B2Ir3Sc (space group P6/mmm, #191) by DFT-r2SCAN → formation energy -0.7 eV/atom
Hf2InPd2 (space group P4/mbm, #127) by DFT-r2SCAN → formation energy -0.7 eV/atom
AlInN2 (space group I-42d, #122) by r2SCAN+rVV10 → formation energy -0.9 eV/atom
Bi8Ca3Pd4 (space group Pbam, #55) by revTPSS → formation energy -0.6 eV/atom